Computed values

Crystal, Symmetry, System, Functional, Remark, Result
CuSnO₂, P4mm, -, PBE+D3(BJ), -, formation enthalpy -0.78 eV/atom
TiAuCu2, P4/mmm, "(110) surface, 8.9 Å film", rVV10, -, D(E) averaged from about 0.2 eV below to about 0.2 eV above E_F 0.874 states/eV per atom; spin polarization near the Fermi level 13.98 %; maximum spin magnetic moment on a single atom 0.264 μB
NaSi, C2/c, "Sb substituting for Si (site 1 of 2), 1 in 16", PBEsol, doubtful, energy of substitution 0.29 eV
WMoS₃Se, Pm, -, LDA, -, calculated lowest direct bandgap 1.478 eV